{"compound": "Ge(001)-(2×1) surface covered with adsorbed hydrogen", "system": "band of the twist of GeH2 bonded to two Ge (mixed with the wag of GeH2 bonded to two Ge; 2 modes per cell) at the reacting site before the step H* + H* → H2(g) (with both atoms from the first of two neighbouring top atoms that aren't dimerised (GeH-H and GeH-H); each site atom also has an outer H), slab model with a cell area of 2.6 nm²", "method": "r2SCAN+rVV10", "proportion of the band due to the named motion [%]": 75}
{"compound": "hydroxylated monoclinic HfO2(-111), with 2.3 terminal OH and 2.3 bridging OH per nm²", "system": "band of the bend of OH bonded to Hf (one mode per cell) at the reacting site before the step OH* + CF3COOH → O2CCF3* + H2O, 1.3 nm² cell", "method": "r2SCAN+rVV10", "proportion of the band due to the named motion [%]": 78}
{"compound": "β-Si3N4(0001) with 6.0 NH2 and 6.0 NH per nm²", "system": "band of the rock of CH3 bonded to N (the highest in wavenumber of 4 such; 2 modes per cell) at the reacting site after the step N-H* + HfCp(NMe2)3 → N-Hf(C5H5)(NMe2)2* + HNMe2, 1.5 nm² cell", "method": "r2SCAN+rVV10", "remark": "the product may have lower forms", "proportion of the band due to the named motion [%]": 68}
{"compound": "bare Si(100), with buckled dimers (p(2×2))", "system": "band of the Hf-Cl stretch of Cl bonded to Hf (mixed with the motion of the slab's own bonds; the lower in wavenumber of 2 such; one mode per cell) at the reacting site after the step HfCl4 → HfCl3* + Cl*, 1.2 nm² cell", "method": "r2SCAN+rVV10", "remark": "the product may have lower forms; less sure, as it couples to atoms that were held", "proportion of the band due to the named motion [%]": 62}
{"compound": "GaN(0001), with NH2 on three in four of the top Ga atoms and NH3 on the rest", "system": "band of the rock of NH3 bonded to Ga (mixed with the wag of NH2 bonded to Ga; the higher in wavenumber of 2 such; 3 modes per cell), 1.0 nm² cell", "method": "r2SCAN+rVV10", "remark": "the slab has an unscreened polarization field", "proportion of the band due to the named motion [%]": 71}
{"compound": "amorphous SiO2 with a surface OH density of 4.1 nm⁻²", "system": "band of the Si-O stretch of OH bonded to Si (mixed with the motion of the slab's own bonds; the lower in wavenumber of 2 such; one mode per cell) at the reacting site before the step O-H* + SiCl4 → O-SiCl3* + HCl, slab model with a cell area of 1.5 nm²", "method": "r2SCAN+rVV10", "remark": "one small patch, and a learned potential made the glass; less sure, as it couples to atoms that were held", "proportion of the band due to the named motion [%]": 60}
{"compound": "AlN(10-10), with one NH2 on each top Al and one H on each top N", "system": "band of the bend of NH bonded to Al and Hf (the higher in wavenumber of 2 such; one mode per cell) at the reacting site after the step N-H* + HfCl4 → N-HfCl3* + HCl, 0.9 nm² cell", "method": "r2SCAN+rVV10", "remark": "noisy force constants; the product may have lower forms", "proportion of the band due to the named motion [%]": 74}
{"compound": "hydroxylated wurtzite ZnO(10-10) surface with 3.0 terminal OH, 3.0 bridging OH and 3.0 adsorbed H2O per nm²", "system": "band of the wag of OH2 bonded to Zn (mixed with the rock of OH2 bonded to Zn; 4 modes per cell), slab model with a cell area of 1.3 nm²", "method": "r2SCAN+rVV10", "proportion of the band due to the named motion [%]": 58}